Computed values

Task: estimate the r²SCAN result for Fe2P-type Pt2Ge [P-62m].
Answer: magnetic moment 0.00 μB/atom